| compound | system | functional | remark | reaction threshold energy from thermochemistry at 0 K [eV] |
|---|---|---|---|---|
| GeF2Br⁺ + Br + 2e⁻ channel in electron ionization of gaseous GeF2Br2 | - | CCSD(T)//ωB97X-D3(BJ) | not checked against measurements | 12.43 |
| the gas-phase dissociative ionization e⁻ + P2H4 → PH2⁺ + PH2 + 2 e⁻ | parent molecule: diphosphane | ωB97M-V//ωB97X-D3(BJ) | not checked against measurements | 12.14 |
| gas-phase dissociative ionization e⁻ + i-C3F7I → CF3CFICF2⁺ + F + 2 e⁻ | parent molecule: heptafluoro-2-iodopropane | PBE0-D3(BJ)//ωB97X-D3(BJ) | - | 13.28 |
| gas-phase ion-pair process e⁻ + HfF3(OH) → HfF3⁺ + OH⁻ + e⁻ | - | ωB97M-V//ωB97X-D3(BJ) | not checked against measurements | 12.09 |
| the gas-phase dissociative electron attachment e⁻ + HfCp2Me2 → HfCpMe2 + Cp⁻ | - | B2GP-PLYP-D3(BJ)//ωB97X-D3(BJ) | not checked against measurements | 2.85 |
| electron-attachment-induced fragmentation of vapor-phase CF3CHFCHF2 into CHF2CHCF3⁻ and neutral F | parent molecule: 1,1,1,2,3,3-hexafluoropropane | r2SCAN-D4//ωB97X-D3(BJ) | not checked against measurements | 2.23 |
| the gas-phase dissociative ionization e⁻ + Mo(CO)3(NH3) → Mo(CO)3 + NH3⁺ + 2 e⁻ | - | PBE0-D3(BJ)//ωB97X-D3(BJ) | not checked against measurements | 11.31 |
| gas-phase dissociative electron attachment e⁻ + InMe2(SiMe3) → InMe2 + SiMe3⁻ | - | B2GP-PLYP-D3(BJ)//ωB97X-D3(BJ) | not checked against measurements | 1.88 |